First-principles data

| compound | space group | theory | result |
|---|---|---|---|
| Ga2YZn3 | No. 12 | r2SCAN | yttrium 4d density of states at the Fermi energy per eV per yttrium atom 0.47; zinc 3d density of states at the Fermi energy per eV per zinc atom 0.007; gallium 4s density of states at the Fermi energy per eV per gallium atom 0.012; gallium 4p density of states at the Fermi energy per eV per gallium atom 0.21 |
| CuF5Sb | No. 15 | r2SCAN+U+rVV10 | magnitude of the Cu spin magnetic moment with spin-orbit coupling 0.79 μ_B |
| NaNbSe4Tl2 | No. 82 | r2SCAN+rVV10 | mean atomic volume 31.6 Å³ per atom |
| InTe8V4 | No. 216 | r2SCAN+rVV10 | barycentre of the filled part of the Te 5s band referenced to the Fermi energy -11.21 eV; Te 5p orbital occupancy per atom 4.4; barycentre of the filled part of the Te 5p band referenced to the Fermi energy -2.83 eV |
| TiSnF6 | Fm-3m | r2SCAN | energy separation between the two highest valence bands 2.69 eV |
| MnPt2Ga2 | Pmmn | r2SCAN | net magnetic moment μ 0.86 μ_B/atom |
| O6ScSr2Zr | No. 14 | r2SCAN | net magnetic moment μ 0.10 μ_B/atom |
| In2Mg2Ni | No. 141 | r2SCAN | Vzz(Mg) 1.03 ×10²¹ V/m²; ηQ(Mg) 0.89; magnitude of CQ(Mg) 4.97 MHz; highest nuclear quadrupole resonance frequency of magnesium 1.34 MHz; Vzz(Ni) 1.19 ×10²¹ V/m²; ηQ(Ni) 0.00 |
| Y3Pd2Au | P21/m | r2SCAN | G-modulus 27.8 GPa; E 75.5 GPa; transverse contraction ratio 0.36; theoretical density 8.20 g/cm3; bulk modulus B 89.2 GPa; elastic anisotropy (universal index) 0.24 |
| RbBa2Ni2F9 | R3m | HSE06 | largest sphere-integrated Ni moment magnitude 1.74 μ_B |
| AgF6Rh | No. 14 | r2SCAN | incompressibility 28 GPa |
| MgNiP2Ru | No. 119 | r2SCAN | optical absorption per unit volume of a small spherical particle in water between 400 and 700 nm 18 μm²/μm³; optical absorption per unit volume of a small spherical particle in water between 700 and 1350 nm 5.0 μm²/μm³ |
| Ag3Mn4ZrO12 | Im-3 | r2SCAN+U | optical absorption per unit volume of a small spherical particle in water between 400 and 700 nm 15 μm²/μm³; optical absorption per unit volume of a small spherical particle in water between 700 and 1350 nm 12 μm²/μm³ |
| Cr2NiO6Ti | No. 146 | r2SCAN+U shifted to the HSE06 gap | refractive index perpendicular to the c axis at 589 nm 2.36; refractive index along the c axis at 589 nm 2.33 |
| AsCsSn | No. 12 | r2SCAN+rVV10 | convex hull distance ΔE_hull 32 meV/atom; cohesive energy Ec 2.91 eV atom⁻¹; theoretical density 5.33 g/cm3; formation energy per atom including spin-orbit coupling -0.479 eV atom⁻¹ |
| CoKO2 | No. 122 | r2SCAN+U shifted to the HSE06 gap | n∞ 1.99; high-frequency dielectric constant 3.97; refractive index at 589 nm 2.12; optical anisotropy Δn in the long-wavelength limit 0.086; birefringence at a wavelength of 589 nm 0.073; Abbe number 8.0 |
| Ga4IrRuSc2 | No. 38 | r2SCAN | Bader volume averaged over Sc sites 11.3 Å³; Bader volume averaged over Ru sites 21.6 Å³; Bader volume averaged over Ir sites 24.1 Å³; Bader volume averaged over Ga sites 16.2 Å³ |
| CaI2N2Sr3 | No. 8 | r2SCAN + SOC | spin splitting ΔEVB 0.00 meV; CB spin splitting 0.00 meV |
| La2RhAl3 | R-3m | r2SCAN | optical absorption per unit volume of a small spherical particle in water between 400 and 700 nm 15 μm²/μm³; optical absorption per unit volume of a small spherical particle in water between 700 and 1350 nm 3.9 μm²/μm³ |
| CuSi3Y2 | No. 44 | r2SCAN | distance between the nearest copper and silicon atoms 2.26 angstrom; nearest-neighbour spacing d(Si–Si) 2.32 angstrom; distance between the nearest yttrium and silicon atoms 3.02 angstrom; distance between the nearest yttrium and copper atoms 3.04 angstrom |
| C6H12BO4N2Br | No. 1 | r2SCAN+rVV10 | O 2p orbital occupancy per atom 4.7; VBM-referenced center of mass of the occupied O 2p partial DOS -4.18 eV; N 2p orbital occupancy per atom 4.0; VBM-referenced center of mass of the occupied N 2p partial DOS -5.88 eV; Br 4p orbital occupancy per atom 5.7; VBM-referenced center of mass of the occupied Br 4p partial DOS -0.15 eV |
| GaLa2Pt3 | No. 69 | r2SCAN | distance between the nearest platinum and gallium atoms 2.47 angstrom; distance between the nearest lanthanum and platinum atoms 3.17 angstrom |
| NaCa2ReN4 | Pmn21 | r2SCAN + SOC | spin splitting ΔEVB 0.00 meV; CB spin splitting 0.00 meV; conduction-band spin-splitting constant α 0.07 eV Å |
| K3InV2Cl9 | P-3m1 | HSE06 | calculated band gap 0.31 eV |